First-principles data

| Formula | Space group | System | Functional | Remark | Result |
|---|---|---|---|---|---|
| ZnCo<sub>2</sub>Nb<sub>2</sub> | P4/mbm | - | r²SCAN | The state that began with all its spins parallel has moments of quite other sizes, and lies 31 meV per spin above this order in r2SCAN, which is far less than in the model. So its spins don't follow the model, and none of these values can be relied on | Curie-Weiss temperature θ<sub>CW</sub> -205 K; magnon bandwidth W 546 meV; spin-wave velocity v<sub>sw</sub> (maximum) 180 km/s; lowest magnon propagation speed 62 km/s |
| TiRhMnSe<sub>4</sub> | Cm | - | r²SCAN | - | Mn rms displacement from equilibrium along a, ⟨u_a²⟩^(1/2), at 298 K 0.105 Å; rms vibrational amplitude of Mn in the b direction at 298 K 0.110 Å; Mn c-axis RMS displacement at 298 K 0.111 Å; Rh rms displacement from equilibrium along a, ⟨u_a²⟩^(1/2), at 298 K 0.095 Å; rms vibrational amplitude of Rh in the b direction at 298 K 0.080 Å; Rh c-axis RMS displacement at 298 K 0.100 Å |
| Zr3O3N2 | Cmc21 | - | r²SCAN | - | electron-polaron mass m<sub>pol</sub> 2.9 m0; m* (hole polaron) 5.4 m0 |
| AuAg<sub>2</sub>Br<sub>6</sub> | P2<sub>1</sub>/c | - | r²SCAN+rVV10 | - | V<sub>zz</sub>(Ag) 4.76 ×10²¹ V/m²; V<sub>zz</sub>(Au) -5.36 ×10²¹ V/m²; EFG asymmetry parameter η at the Au site 0.47; Au NQCC (absolute value) 70.9 MHz; highest-frequency Au NQR line 36.7 MHz |
| Ir<sub>6</sub>NbTi<sub>5</sub> | Immm | - | r²SCAN | - | EFG asymmetry parameter η at the Nb site 0.28 |
| eldfellite-type NaVS<sub>2</sub>O<sub>8</sub> | - | at T = 300 K | r²SCAN+U | - | lattice contribution to the thermal conductivity 2.3 W m⁻¹ K⁻¹; lattice contribution to thermal conductivity in the isotopically pure limit 2.3 W m⁻¹ K⁻¹; lattice contribution to the thermal conductivity with 100 nm grains 2.1 W m⁻¹ K⁻¹; lattice thermal diffusivity α<sub>L</sub> 1.0 mm²/s; specific-heat-weighted anharmonic phonon linewidth in percent of frequency 4.0 |
| IrZr<sub>2</sub>CaO<sub>8</sub> | Cmmm | - | r²SCAN + spin-orbit coupling | - | magnetocrystalline anisotropy energy per unit volume 5.08 MJ/m³; anisotropy energy E<sub>ani</sub> 4.9 meV per magnetic atom |
| RhAuTe<sub>4</sub> | P2/m | - | r²SCAN+rVV10 | - | V<sub>zz</sub>(Au) 26.2 ×10²¹ V/m²; EFG asymmetry parameter η at the Au site 0.30; Au NQCC (absolute value) 347 MHz; highest-frequency Au NQR line 176 MHz |
| AuAg<sub>5</sub>F<sub>8</sub> | I-4 | - | r²SCAN | - | root-mean-square displacement of Ag along one axis at 0 K 0.053 Å; root-mean-square displacement of Au along one axis at 0 K 0.037 Å; root-mean-square displacement of F along one axis at 0 K 0.073 Å |
| Pt<sub>6</sub>Ni<sub>5</sub>Mo | Immm | - | r²SCAN + spin-orbit coupling | - | m<sub>L</sub>(Mo) with spins along the c direction -0.008 μ_B |
| Sn<sub>2</sub>YBa<sub>3</sub>O<sub>9</sub> | P-3m1 | - | r²SCAN | - | Curie temp. 60 K |
| Ag<sub>2</sub>SrGeSe<sub>2</sub>S<sub>2</sub> | C2 | - | r²SCAN | - | Ge rms displacement from equilibrium along a, ⟨u_a²⟩^(1/2), at 298 K 0.104 Å; rms vibrational amplitude of Ge in the b direction at 298 K 0.106 Å; Ge c-axis RMS displacement at 298 K 0.097 Å; Se rms displacement from equilibrium along a, ⟨u_a²⟩^(1/2), at 298 K 0.120 Å; rms vibrational amplitude of Se in the b direction at 298 K 0.126 Å; Se c-axis RMS displacement at 298 K 0.111 Å |
| GaNiCaBa | R3m | - | r²SCAN+rVV10 | - | Ca NQCC (absolute value) 0.588 MHz; highest-frequency Ca NQR line 0.126 MHz; V<sub>zz</sub>(Ni) 3.17 ×10²¹ V/m²; EFG asymmetry parameter η at the Ni site 0.40; Ni NQCC (absolute value) 12.4 MHz; highest-frequency Ni NQR line 6.37 MHz |
| RhMg<sub>2</sub>Na<sub>3</sub>O<sub>6</sub> | C2/m | - | r²SCAN + spin-orbit coupling | - | local orbital moment on Rh with [1 0 0.95] as the spin quantisation axis 0.123 μ_B |
| IrRhFe<sub>6</sub> | P4/mmm | 193Ir Mössbauer spectrum | r²SCAN | - | quadrupolar splitting for Ir 0.64 mm/s; V<sub>zz</sub>(Ir) 4.14 ×10²¹ V/m²; EFG asymmetry parameter η at the Ir site 0.00 |
| BaPdRhO6 | P312 | - | r²SCAN + spin-orbit coupling | - | magnetocrystalline anisotropy energy per unit volume 3.99 MJ/m³; anisotropy energy E<sub>ani</sub> 3.4 meV per magnetic atom |
| rhombohedral lanthanum aluminate | - | H–H complex (H<sub>i</sub>–H<sub>i</sub>) | HSE06 | shallow levels aren't counted | q<sub>max</sub> (most positive stable charge) 2 e; q<sub>min</sub> (most negative stable charge) -2 e |
| CuAuZn4 | C2/m | 197Au Mössbauer spectrum | r²SCAN | - | quadrupolar splitting for Au -0.35 mm/s; V<sub>zz</sub>(Au) -3.05 ×10²¹ V/m²; EFG asymmetry parameter η at the Au site 0.67 |
| AlCuCoZr | F-43m | - | r²SCAN + spin-orbit coupling | - | magnetocrystalline anisotropy energy per unit volume -0.19 MJ/m³; anisotropy energy E<sub>ani</sub> -0.071 meV per magnetic atom |
| Au<sub>2</sub>Pd<sub>5</sub>La<sub>5</sub> | C2/m | 197Au Mössbauer spectrum | r²SCAN | - | quadrupolar splitting for Au 3.56 mm/s; V<sub>zz</sub>(Au) 31.6 ×10²¹ V/m²; EFG asymmetry parameter η at the Au site 0.62 |
| NiUSi | Pnma | - | r²SCAN | - | PDOS(E<sub>F</sub>) of uranium 6d orbitals per eV per atom of U 0.36; PDOS(E<sub>F</sub>) of uranium 5f orbitals per eV per atom of U 1.26; PDOS(E<sub>F</sub>) of nickel 3d orbitals per eV per atom of Ni 0.25; PDOS(E<sub>F</sub>) of silicon 3p orbitals per eV per atom of Si 0.083 |
| B1 scandium nitride | - | O incorporated on the N sublattice (O<sub>N</sub>), defect formation energy minimized over growth conditions | r²SCAN with HSE06 band edges | further charges may be stable; Its formation energy is below zero at every Fermi level, so either the crystal takes up this defect in bulk, or a competing phase that would limit it isn't listed | formation energy (charge 0, Fermi level at VBM) -0.47 eV |
| Sr6ScAl(BO3)6 | R-3 | electrons | HSE06 + spin-orbit coupling | The electrons are so heavy that they may hop rather than move in bands, which the calculation assumes | maximum S²σ/τ at 300 K 3.0 ×10¹⁰ W/(m K² s); maximum S²σ/τ at 600 K 2.2 ×10¹⁰ W/(m K² s); maximum S²σ/τ at 900 K 2.4 ×10¹⁰ W/(m K² s) |
| ZnNa<sub>2</sub>Si<sub>2</sub>O<sub>6</sub> | Fdd2 | - | r²SCAN | - | root-mean-square displacement of Na along one axis at 298 K 0.122 Å; root-mean-square displacement of Zn along one axis at 298 K 0.090 Å; root-mean-square displacement of Si along one axis at 298 K 0.076 Å; root-mean-square displacement of O along one axis at 298 K 0.101 Å |